crystal; symmetry; method; range-separation parameter [Å⁻¹]
orthorhombic SrPtH₄; #71; a fit to the RPA's screening (on r2SCAN's bands); 1.28